r²SCAN on r²SCAN+rVV10 geometries predicts that 2H-WSe2 (space group P63/mmc) doped with 2.0×10²¹ cm⁻³ tantalum occupying 12.5% of the tungsten sites (bulk layered crystal, periodic array of neutral dopants, at the undoped r2SCAN+rVV10 lattice, no spin-orbit coupling) (remark: not checked against measurements) has a depth of EF below the valence-band edge for rigid undoped-host bands with the same hole count of 0.456 eV and a rigid-band density of states at the Fermi level of the undoped host at the same hole concentration of 1.2e+22 per eV per cm³.